{"compound": "rock-salt CuBr", "method": "HSE", "calculated minimum direct band gap [eV]": 3.71, "calculated E_gap with SO coupling [eV]": 1.96, "experiment": "CuBr (zinc blende, F-43m): band gap 3.05 eV (298 K); CuBr (γ, F-43m): band gap 3.08 eV (0 K, direct)"}
{"compound": "Sr2Au4Zn3Ga", "space_group": "P-4m2", "method": "r²SCAN", "abs. cross section per particle volume (small sphere in water, 400–700 nm) [μm²/μm³]": 20, "abs. cross section per particle volume (small sphere in water, 700–1350 nm) [μm²/μm³]": 3.9}